| formula | symmetry | theory | remark | mixing enthalpy with respect to P-421m MgZnF4 and P-421m MgZnH4 [meV/atom] |
|---|---|---|---|---|
| Mg2Zn2H5F3 | Cm, No. 8 | PBEsol | doubtful: it includes the strain energy of another functional's geometry | 3.959 |
| Mg2Zn2HF7 | Cm | r2SCANh | doubtful: it includes the strain energy of another functional's geometry | -18.83 |